First-principles data

We ran MACE-MPA-0 (machine-learned potential) on the point defect Mg_Ca in ZnRuCa (space group C2/m) (1 in 12) and found that its substitutional energy is 0.19 eV. When the point defect Au_Ni in CuNiBa6 (space group P-31c) (1 in 4) is calculated with DFT-PBEsol, the substitutional energy is -1.55 eV. We ran PET-MAD-S 1.6 (machine-learned potential) on the point defect Ga_Pt (next to 4 Pd and 8 Pt) in PdPt6Mo (space group P4/mmm) (1 in 24) and found that its substitutional energy is -1.24 eV. When Sn substituting for Bi in Sr3Bi2Se6 (space group R-3m) (1 in 6) is calculated with DFT-PBEsol (remark: doubtful: it includes the strain energy of another functional's geometry), the substitutional energy is 0.47 eV. When the point defect Ge_Al in AlY3N (space group Pm-3m) (1 in 7) is calculated with MACE-MPA-0 (machine-learned potential), the substitutional energy is -0.36 eV. We ran DFT-r2SCAN on the point defect Si_As (site 2 of 6) in In7PAs6 (space group P1) (1 in 12) and found that its substitutional energy is 1.77 eV. When the point defect Zr_In in AlInZnTe4 (space group I-4) (1 in 5) is calculated with r²SCAN+D3(BJ) (remark: doubtful: it includes the strain energy of another functional's geometry), the substitutional energy is 0.17 eV. When the point defect Ge_Pb in HPb2PF10 (space group P-1) (1 in 4) is calculated with MS0 (remark: doubtful: it includes the strain energy of another functional's geometry), the substitutional energy is 1.03 eV. When the point defect O_F (1-fold site) in CsSbF4 (space group C2) (1 in 16) is calculated with WC (remark: doubtful: it includes the strain energy of another functional's geometry), the substitutional energy is 2.74 eV. We ran DFT-r2SCAN on the point defect Pb_Bi in Bi2Pd4Sr3Sb2 (space group P-3m1) (1 in 8) and found that its substitutional energy is -0.09 eV. When the point defect I_Te (next to 2 In, 1 La and 3 Sr) in InLaSr2Te4 (space group P2/m) (1 in 16) is calculated with DFT-PBEsol, the substitutional energy is -0.29 eV. We ran DFT-PBEsol on Pt substituting for Pd in Pd2NiZn (space group Fm-3m) (1 in 16) and found that its substitutional energy is -0.07 eV. When Ga substituting for Zn (site 1 of 3) in CdHg2Zn3S6 (space group P3m1) (1 in 12) is calculated with DFT-r2SCAN, the substitutional energy is 1.11 eV. When the point defect Ga_Al in tetragonal AlPt3 (space group P4/mbm) (1 in 8) is calculated with DFT-r2SCAN, the substitutional energy is 1.02 eV. When the point defect Ga_Si (next to 2 Ge and 2 Si) in SnGe3Si6 (space group I-4m2) (1 in 30) is calculated with DFT-PBEsol (remark: doubtful), the substitutional energy is 0.13 eV. When the point defect Pt_Zn (6-fold site) in ordered inverse spinel TiZn2O4 (1 in 8) is calculated with DFT-r2SCAN, the substitutional energy is 4.08 eV. We ran DFT-HSE06 on Ca substituting for Mg in MgGa2Te4 (space group I-4) (1 in 5) and found that its substitutional energy is -0.84 eV. When Bi substituting for Ir in alpha-Li2IrO3 (space group C2/m) (1 in 6) is calculated with PET-OMat-S (machine-learned potential), the substitutional energy is -0.60 eV. We ran DFT-HSE06 on Ni substituting for Mn in PtMn (space group P4/mmm) (1 in 16) and found that its substitutional energy is 0.99 eV. We ran DFT-HSE06 on the point defect Ge_As in Zn2Si2P3As (space group C2) (1 in 4) (remark: doubtful: it includes the strain energy of another functional's geometry) and found that its substitutional energy is 1.72 eV. When the point defect Nb_Se (site 1 of 3) in HfSe3 (space group P21/m) (1 in 24) is calculated with HSE06+D3(BJ) (remark: doubtful), the substitutional energy is 0.02 eV. We ran DFT-r2SCAN on the point defect Ga_Zn (site 6 of 6) in Zn3CdS2Te2 (space group Cm) (1 in 12) and found that its substitutional energy is 1.12 eV. When the point defect Se_S (next to 2 Cr, 1 Ga and 1 Ti) in GaCr2Ti2S8 (space group Imm2) (1 in 16) is calculated with DFT-r2SCAN, the substitutional energy is 0.40 eV. When the point defect Pb_Ba in cubic double perovskite ReZnBa2O6 (1 in 8) is calculated with r²SCAN+rVV10, the substitutional energy is 4.72 eV. When Sb substituting for Ta in L12 TaCo3 (space group Pm-3m) (1 in 8) is calculated with N12, the substitutional energy is 0.58 eV. We ran SevenNet-l3i5 (machine-learned potential) on the point defect P_N in NaNCO (space group R3m) (1 in 8) and found that its substitutional energy is 2.21 eV. When the point defect In_Al (4-fold site) in Al4PtCa (space group P21/m) (1 in 16) is calculated with r²SCAN+SOC (remark: doubtful: it includes the strain energy of another functional's geometry), the substitutional energy is 0.67 eV. When the point defect Pt_Ni in NiPd2Co (space group Cmmm) (1 in 8) is calculated with DFT-r2SCAN (remark: doubtful: the cell isn't fully relaxed), the substitutional energy is -0.44 eV. We ran DFT-PBEsol on the point defect K_Sr (site 2 of 2) in CuSr2Si (space group R3m) (1 in 26) and found that its substitutional energy is 1.04 eV. We ran DFT-HSE06 on the point defect Cd_In in wolframite NbInO4 (1 in 4) (remark: doubtful: it includes the strain energy of another functional's geometry) and found that its substitutional energy is 3.90 eV. When the point defect Zn_Pt in Cu5Ni2Pt (space group Pbam) (1 in 4) is calculated with PET-OMat-S (machine-learned potential), the substitutional energy is -0.21 eV. We ran DFT-HSE06 on the point defect Cl_O in Sr3BaSb2O (space group I4mm) (1 in 5) and found that its substitutional energy is 2.77 eV.